Simulation summary

With rVV10, we obtain for Mo4S7Te [Cm, No. 8] a calculated widest gap near the Fermi level of 0.579 eV and a calculated gap between filled and empty levels of 0.579 eV.
With HSE12s, we obtain for a 2D sheet of In4SSe3 a calculated widest gap near the Fermi level of 2.401 eV and a calculated gap between filled and empty levels of 2.401 eV.